Within HSE06, ordered Hg0.5Cd0.5Po (No. 160) is found to have a computed energy band gap of 0.00 eV.